* SnSe2, sheet, on the lattice of PtSe2: DFT-PBE E_vac − E_VBM 5.73 eV
* PtO2, sheet, -0.8% biaxial strain in its plane: DFT-PBEsol E_vac − E_VBM 6.95 eV
* BiSbSe3, sheet: DFT-PBEsol E_vac − E_VBM 5.68 eV
* GeSe, sheet, +6% uniaxial strain along a shortest lattice vector: HSE06@PBE (remark: doubtful: the k-points may have missed a band edge, or a crossing of bands) E_vac − E_VBM 4.56 eV
* Ge4SSeTe2, sheet, +2% biaxial strain in its plane: DFT-PBE (remark: doubtful) E_vac − E_VBM 4.66 eV
* InSbSeTe2, sheet, on the lattice of BiSbSeTe2: DFT-PBE E_vac − E_VBM 5.09 eV
* In3GaSe4, sheet: DFT (LDA) (remark: doubtful) E_vac − E_VBM 6.11 eV
* SnSSe, sheet: DFT-r2SCAN (remark: doubtful) E_vac − E_VBM 6.16 eV